clean Ru(0001) surface, reaction Ru(dmpd)2 → C14H21Ru* + H* (by C-H scission; Ru(dmpd)2 = bis(2,4-dimethylpentadienyl)ruthenium) at a full inhibitor layer of acetic acid (bound by AcOH → C2H3O2* + ½ H2; 7.6 per nm²), 1.57 nm² of surface per supercell by rev-vdW-DF2//r2SCAN+rVV10 (remark: not checked against measurements; from a constrained structure, not a true saddle; the inhibitors move aside, over an unknown barrier) => TS energy relative to separated reactants 4.35 eV, activation barrier from the adsorbed state 4.79 eV, ΔE‡ shift of the TS level by the inhibitor (inhibited − uninhibited, best site on each) 7.30 eV
a-InGaO (In:Ga = 3:1), In atom (bonded to 5 O; 2.47 Å from the defect) at an O vacancy (charge +2; the missing O was bonded to 3 In; nearest metals In at 2.3 Å, In at 2.4 Å, In at 2.5 Å, In at 2.8 Å and Ga at 3.7 Å) by HSE06 on r2SCAN geometries (remark: such values missed their lab check, which had only other elements; a learned potential made the glass) => quadrupole coupling constant C_Q of ¹¹⁵In 202 MHz